* PtNbS₂Se₂ (space group Pm, No. 6), ultrathin sheet, 5-layer: r2SCAN+D3(BJ)+SOC theoretical energy gap 0.00 eV
* Zn₂BeMgTe₄ (space group P3m1, No. 156), (11-20) face, t_film = 6.4 Å: HSE06 theoretical energy gap 2.80 eV
* BiAsSe (space group Pnma), (110) surface, 8.7 Å film: mBEEF theoretical energy gap 1.06 eV
* RhLaSiN (space group P4/nmm, No. 129): rMGGAC theoretical energy gap 0.00 eV